Computed values

WSe2 (tungsten(IV) selenide) (#194), 2H, relaxed (pure) shear in the (10-10)[-12-10] system
functional: r2SCAN+rVV10
smallest tungsten–selenium separation at maximum stress between atoms that were neighbours at zero strain: 2.46 Å
largest separation of initially neighbouring tungsten and selenium atoms at the highest stress reached: 2.61 Å